Within B2GP-PLYP-D3(BJ)//ωB97X-D3(BJ), the gas-phase dissociative ionization e⁻ + AlMeF2 → AlF2⁺ + CH3 + 2 e⁻ (remark: not checked against measurements) is found to have a thermodynamic energy threshold E_thr at 0 K of 12.22 eV.

the gas-phase EI fragmentation pathway InH2(NH2) + e⁻ → [InH2]⁺ + NH2 + 2e⁻ was studied in B2GP-PLYP-D3(BJ)//ωB97X-D3(BJ) (remark: not checked against measurements), where its thermodynamic energy threshold E_thr at 0 K equals 9.92 eV.

Within ωB97M-V//ωB97X-D3(BJ), the gas-phase electron-impact dissociative ionization W(O)H + e⁻ → H⁺ + WO + 2e⁻ (remark: not checked against measurements; a ground state's spin is unsure) is found to have a thermodynamic energy threshold E_thr at 0 K of 16.12 eV.

the gas-phase dissociative ionization e⁻ + AsEt → As⁺ + C2H5 + 2 e⁻ was studied in PBE0-D3(BJ)//ωB97X-D3(BJ) (remark: not checked against measurements; an atom's spin-orbit lowering may be too small), where its thermodynamic energy threshold E_thr at 0 K equals 12.09 eV.

the gas-phase dissociative ionization e⁻ + TeH(vinyl) → TeH⁺ + C2H3 + 2 e⁻ was studied in ωB97M-V//ωB97X-D3(BJ) (remark: not checked against measurements), where its thermodynamic energy threshold E_thr at 0 K equals 11.61 eV.

Within r²SCAN-D4//ωB97X-D3(BJ), WOS⁺ formation from gas-phase WOS2 (e⁻ + WOS2 → WOS⁺ + S + 2e⁻) (remark: not checked against measurements) is found to have a thermodynamic energy threshold E_thr at 0 K of 13.12 eV.

Within r²SCAN-D4//ωB97X-D3(BJ), the gas-phase EI fragmentation pathway W(CO)2(NH3) + e⁻ → [W(CO)(NH3)]⁺ + CO + 2e⁻ (remark: not checked against measurements) is found to have a thermodynamic energy threshold E_thr at 0 K of 8.44 eV.

the gas-phase dissociative electron attachment e⁻ + ZrCpF → ZrF⁻ + Cp was studied in B2GP-PLYP-D3(BJ)//ωB97X-D3(BJ) (remark: not checked against measurements; spin-contaminated), where its thermodynamic energy threshold E_thr at 0 K equals 4.12 eV.

the gas-phase electron-impact dissociative ionization MnBr(CO)5 + e⁻ → Br⁺ + Mn(CO)5 + 2e⁻ was studied in ωB97M-V//ωB97X-D3(BJ) (remark: not checked against measurements; the double hybrid and the other functionals disagree), where its thermodynamic energy threshold E_thr at 0 K equals 14.58 eV.

Within r²SCAN-D4//ωB97X-D3(BJ), the gas-phase dissociative electron attachment e⁻ + MoCl2(NMe2) → MoCl2 + NMe2⁻ (remark: not checked against measurements) is found to have a thermodynamic energy threshold E_thr at 0 K of 2.88 eV.

Within r²SCAN-D4//ωB97X-D3(BJ), the gas-phase dissociative ionization e⁻ + MoMe(CO) → Mo(CO) + CH3⁺ + 2 e⁻ (remark: not checked against measurements) is found to have a thermodynamic energy threshold E_thr at 0 K of 12.56 eV.

Within ωB97M-V//ωB97X-D3(BJ), dissociative electron attachment to gas-phase W(OH)2 producing W(OH)⁻ and OH (remark: not checked against measurements; a ground state's spin is unsure) is found to have a thermodynamic energy threshold E_thr at 0 K of 4.61 eV.

the gas-phase dissociative ionization e⁻ + Te(iPr) → Te + iPr⁺ + 2 e⁻ was studied in ωB97M-V//ωB97X-D3(BJ) (remark: not checked against measurements; a structure keeps a stray imaginary mode), where its thermodynamic energy threshold E_thr at 0 K equals 9.30 eV.

OH⁻ formation via the gas-phase ion-pair process Sb(OH) + e → OH⁻ + Sb⁺ + e was studied in CCSD(T)//ωB97X-D3(BJ) (remark: not checked against measurements; an atom's spin-orbit lowering may be too small), where its thermodynamic energy threshold E_thr at 0 K equals 9.90 eV.

Within r²SCAN-D4//ωB97X-D3(BJ), the gas-phase dissociative electron attachment e⁻ + WF2 → WF + F⁻ (remark: not checked against measurements; a ground state's spin is unsure) is found to have a thermodynamic energy threshold E_thr at 0 K of 2.74 eV.

Within CCSD(T)//ωB97X-D3(BJ), the gas-phase ion-pair dissociation e⁻ + CHFCl → CHCl⁺ + F⁻ + e⁻ (remark: not checked against measurements) is found to have a thermodynamic energy threshold E_thr at 0 K of 10.56 eV.